When P incorporated on the Se sublattice (PSe) in BaLaCuS<sub>2</sub>Se (Cmcm) (1 in every 6 substituted) is calculated with r²SCAN+D3(BJ)-ATM, the calculated max. energy gap near E<sub>F</sub> is 1.095 eV and the calculated gap between the highest occupied and lowest unoccupied levels is 0.079 eV. When Fe substituting for Pb in α-PbO2 (Pbcn) (1 in 8) is calculated with GGA-PBEsol (remark: doubtful), the substitution energy is -0.42 eV.